formula & space group & system & method & theoretical band gap E$_{g}$ [eV] \\
\hline
tetragonal BaF$_{5}$IPb$_{2}$ (100) & No. 129 & 9.0 Å thick & HISS & 4.14 \\